Simulation summary

crystal & symmetry & system & method & remark & surface energy γ [J/m²] & measured \\
\hline
(11$\bar{2}$0) trigonal InAlP$_{2}$ surface & P3m1 & film thickness 14.0 Å & r2SCAN & - & 0.72 & - \\
(010) orthorhombic InGaAlAs$_{3}$ surface & Imm2 & film thickness 10.4 Å & LDA & doubtful: it includes the strain energy of another functional's geometry & 0.78 & - \\
(110) Heusler TiCo$_{2}$Sn surface & - & film thickness 4.2 Å & LDA & doubtful: it includes the strain energy of another functional's geometry & 1.84 & - \\
(11$\bar{2}$0) rhombohedral In$_{4}$AlAs$_{5}$ surface & R3m & film thickness 4.2 Å & PET-MAD-S 1.6 (machine-learned potential) & - & 0.51 & - \\
TiGeO4 & Cmmm & (010) surface, 9.6 Å film & PBEsol & - & 1.15 & - \\
bcc Fe & Im-3m & (001) surface, 10.1 Å film & PET-OMat-S (machine-learned potential) & - & 2.67 & Fe (bcc, Im-3m): mean surface energy = 2.1 J/m² \\
(11$\bar{2}$0) trigonal In$_{3}$P$_{2}$As surface & P3m1 & film thickness 6.3 Å & r2SCAN & - & 0.70 & - \\
(110) tetragonal RuCoAl$_{2}$ surface & P4/mmm & film thickness 10.3 Å & LDA & doubtful: it includes the strain energy of another functional's geometry & 2.58 & - \\